{"formula": "amorphous SiO2 surface with an OH density of 4.1 nm⁻²", "case": "bis(ethylcyclopentadienyl)ruthenium adsorbed on a full inhibitor layer of (dimethylamino)dimethyl(octyl)silane (bound by SiMe2(nOct)(NMe2) + H* → SiC10H23* + C2H7N; 2.8 per nm²), lateral cell area 1.45 nm², under 10 Pa of gas", "xc": "transition-state theory on HSE06-D3(BJ)//r2SCAN+rVV10", "remark": "not checked against measurements; one patch of a glass that a learned potential made; the slab has a lower form; with estimated vibrations", "base-10 logarithm of the equilibrium fractional coverage of the intact adsorbate at 250 °C, without reactions": -4.8}
{"formula": "bare W(110) surface", "case": "MoO2Cl2 adsorbed on a full inhibitor layer of butanethiol (bound by BuSH → C4H9S* + ½ H2; 6.1 per nm²), lateral cell area 1.48 nm², under 10 Pa of gas", "xc": "transition-state theory on optB88-vdW//r2SCAN+rVV10", "remark": "not checked against measurements; it binds more strongly between the inhibitors; rates may be too high at low temperature; the adsorbed precursor is ionized, so this holds only at about one per cell; with estimated vibrations", "base-10 logarithm of the equilibrium fractional coverage of the intact adsorbate at 400 °C, without reactions": -7.4}